Compound	Case	Method	Remark	Result
bare α-Al2O3(0001)	ordered monolayer of the phosphonic acid C2H7O3P (R-PO(OH)2 → RPO3H* + H*, R = ethyl, H* on a surface anion), 2.56 molecules per nm², 1 per cell	BEEF-vdW on rev-vdW-DF2 geometries	not checked against measurements; protons moved, so the layer isn't quite the equation's product; includes a rearrangement of the surface	SAM formation energy per molecule vs the unfunctionalized surface and gas-phase precursor (negative if exothermic) -4.18 eV
SiO$_{2}$ on Si$_{0.75}$Ge$_{0.25}$(001) with the in-plane lattice parameter of the Si$_{0.75}$Ge$_{0.25}$ fixed to that of Si	Si dangling bond (backed by two Si and one Ge, a model of the Pb1 centre) near the interface, 1.0 Å into the Si0.75Ge0.25 from interface 1, total charge 0, reaction: Si-H + H2O → Si-OH + H2	HISS	one path at one site in one model; not checked against measurements	reactant-state energy measured from the neutral passivated site and a gas-phase H$_{2}$O molecule at infinite separation -0.08 eV; saddle-point energy measured from the neutral passivated site and a gas-phase H$_{2}$O molecule at infinite separation 2.27 eV
antimony–lanthanum neutral-atom pair in isolation	lowest state found, impact parameter b = 0, vs. E$_{cm}$	scalar-relativistic Hartree-Fock	not checked against measurements	distance of closest approach r$_{0}$ at E = 1 eV 2.405 angstrom; distance of closest approach r$_{0}$ at E = 3 eV 2.234 angstrom; distance of closest approach r$_{0}$ at E = 10 eV 1.969 angstrom; distance of closest approach r$_{0}$ at E = 30 eV 1.674 angstrom; distance of closest approach r$_{0}$ at E = 100 eV 1.324 angstrom; distance of closest approach r$_{0}$ at E = 300 eV 1.024 angstrom
methylated amorphous SiO2 (a model of SiOCH), with 2.8 Si-CH3 and 1.4 OH per nm²	reaction O-H* + BuCCH → O-(BuCCH·H)* (BuCCH = 1-hexyne), 1.45 nm² cell, gas at 10 Pa	transition-state theory on optB88-vdW//r²SCAN+rVV10	r2SCAN+rVV10 missed its lab check on sticking probabilities; one patch of a glass that a learned potential made; the slab may have a lower form	log10 of the net rate per site in s⁻¹ at 150 °C, for this reaction in the absence of competing ones -11.9; log10 of the net rate per site in s⁻¹ at 250 °C, for this reaction in the absence of competing ones -9.8; log10 of the net rate per site in s⁻¹ at 350 °C, for this reaction in the absence of competing ones -8.4; log10 of the net rate per site in s⁻¹ at 450 °C, for this reaction in the absence of competing ones -7.4
vanadium–zinc neutral-atom pair in isolation	zero of energy at infinitely separated atoms, lowest electronic state obtained	scalar-relativistic Hartree-Fock	not checked against measurements	interatomic potential energy U(r) at r = 0.25 Å 7527.7 eV; interatomic potential energy U(r) at r = 0.3 Å 4864.6 eV; interatomic potential energy U(r) at r = 0.35 Å 3322.7 eV; interatomic potential energy U(r) at r = 0.4 Å 2371.2 eV; interatomic potential energy U(r) at r = 0.45 Å 1662.9 eV; interatomic potential energy U(r) at r = 0.5 Å 1167.9 eV
gas-phase dissociative ionization e⁻ + BMe(NEt2) → B(NEt2)⁺ + CH3 + 2 e⁻	-	CCSD(T)//ωB97X-D3(BJ)	not checked against measurements	0 K thermochemical threshold energy 10.86 eV
gaseous [Mg(tBu)2]2	-	PBE0-D3(BJ)	-	d$_{min}$(Mg-C), central atom to ligand 2.123 angstrom; longest Mg–C distance from central atom to ligand 2.287 angstrom; IAO atomic charge at the Mg center 1.44 e; q(Mg) of the central atom from Bader analysis 1.62 e; d(M···M), M = central atom 2.621 angstrom
gaseous NBr2⁺	singlet, cation of: nitrogen dibromide	r²SCAN-D4//ωB97X-D3(BJ)	-	relative electronic energy of the triplet (singlet = 0) 0.24 eV